FeRh3Ga4 (P4/mmm) | r2SCAN | formation energy per atom -0.54 eV atom⁻¹
Rb₂AgPa₂Se₆ (C2/m) | r²SCAN+rVV10 | formation energy per atom -1.39 eV atom⁻¹
Ga₂Po₅ (I4/m) | r²SCAN+rVV10 | formation energy per atom -0.17 eV atom⁻¹
Y₆Au₂Se₃S (C2/m) | r2SCAN | formation energy per atom -1.69 eV atom⁻¹
Tl₂Pb₃ThTe₆ (C2/m) | r²SCAN+rVV10 | formation energy per atom -0.69 eV atom⁻¹
La₆Ag₂ON (P2₁/c) | r²SCAN+rVV10 | formation energy per atom -1.06 eV atom⁻¹
YMnAlS₄ (Imma) | r2SCAN | formation energy per atom -1.56 eV atom⁻¹
NaCeO(PO₄) (C2/c) | r2SCAN | formation energy per atom -2.88 eV atom⁻¹